DFT results

Calculations on tetragonal AuCa2Mg (P4/mmm) with HSE yield a density of electronic states g(E) within roughly 0.2 eV on either side of the Fermi level of 0.695 states/eV per atom, an avg. Fermi velocity vF of 5.572 10⁵ m/s, a Hill-averaged shear modulus GH of 16.69 GPa, a Young's modulus (Voigt–Reuss–Hill average) of 43.12 GPa, an elastic constant C11 of 51.48 GPa and an elastic constant C12 of 20.91 GPa.

Calculations on orthorhombic AlGaNbTi (Pmmm) with HSE (remark: doubtful: the k-mesh, or the interpolation on it, may be too coarse) yield a density of electronic states g(E) within roughly 0.2 eV on either side of the Fermi level of 0.396 states/eV per atom.

With GGA-PBEsol, we obtain for tetragonal N4Nb3Zr (I4/mmm) a density of electronic states g(E) within roughly 0.2 eV on either side of the Fermi level of 0.454 states/eV per atom.

Calculations on WPd3 (P63/mmc) with HSEsol yield a density of electronic states g(E) within roughly 0.2 eV on either side of the Fermi level of 0.543 states/eV per atom, a Hill-averaged shear modulus GH of 99.78 GPa, a Young's modulus (Voigt–Reuss–Hill average) of 266.1 GPa, an elastic constant C11 of 419.0 GPa, an elastic constant C12 of 223.4 GPa and an elastic constant C13 of 161.1 GPa.

Calculations on tetragonal CCuIrY2 (P4/mmm) with r²SCAN yield a density of electronic states g(E) within roughly 0.2 eV on either side of the Fermi level of 0.282 states/eV per atom, an unscreened plasma energy averaged over polarisation directions of 3.965 eV, a Drude plasma frequency for light polarized in the basal plane of 3.858 eV, a bare c-axis plasma frequency ωp,c of 4.172 eV, a directionally averaged resistivity–mean free path product of 20.47 10⁻¹⁶ Ω m² and a (ρλ)_ab of 22.04 10⁻¹⁶ Ω m².

Calculations on orthorhombic CoMo2P (Amm2) (constrained to the Ta2CoP lattice) with r²SCAN yield a density of electronic states g(E) within roughly 0.2 eV on either side of the Fermi level of 0.347 states/eV per atom, an avg. Fermi velocity vF of 2.405 10⁵ m/s, an unscreened plasma energy averaged over polarisation directions of 1.960 eV and a directionally averaged resistivity–mean free path product of 42.74 10⁻¹⁶ Ω m².

Calculations on rhombohedral Au3Sr (R-3m) with r²SCAN yield a density of electronic states g(E) within roughly 0.2 eV on either side of the Fermi level of 0.277 states/eV per atom, an avg. Fermi velocity vF of 8.177 10⁵ m/s, an unscreened plasma energy averaged over polarisation directions of 4.883 eV, a Drude plasma frequency for light polarized in the basal plane of 5.708 eV, a bare c-axis plasma frequency ωp,c of 2.520 eV and a directionally averaged resistivity–mean free path product of 19.64 10⁻¹⁶ Ω m².

Calculations on trigonal S6SnTaZr (P3m1) (at 3 gigapascals) with rVV10 yield a density of electronic states g(E) within roughly 0.2 eV on either side of the Fermi level of 0.295 states/eV per atom.

Calculations on tetragonal AuNiPdSn (I-4m2) with revTPSS yield a density of electronic states g(E) within roughly 0.2 eV on either side of the Fermi level of 0.554 states/eV per atom and an avg. Fermi velocity vF of 6.185 10⁵ m/s.

With HSEsol, we obtain for cubic AgIrSc2 (Fm-3m) a density of electronic states g(E) within roughly 0.2 eV on either side of the Fermi level of 0.404 states/eV per atom and an avg. Fermi velocity vF of 6.394 10⁵ m/s.

With GGA-PBEsol, we obtain for tetragonal Ag2Al3Ni (P4/mmm) (constrained to the Rh2NiAl3 lattice) a density of electronic states g(E) within roughly 0.2 eV on either side of the Fermi level of 0.175 states/eV per atom, an unscreened plasma energy averaged over polarisation directions of 6.694 eV, a Drude plasma frequency for light polarized in the basal plane of 6.933 eV, a bare c-axis plasma frequency ωp,c of 6.188 eV, a directionally averaged resistivity–mean free path product of 12.71 10⁻¹⁶ Ω m² and a (ρλ)_ab of 11.96 10⁻¹⁶ Ω m².

Calculations on tetragonal TaTiZn2 (P4/mmm) with PBEsol+SOC yield a density of electronic states g(E) within roughly 0.2 eV on either side of the Fermi level of 0.711 states/eV per atom and a magnitude of the largest atomic orbital magnetic moment of 0.009 μ_B.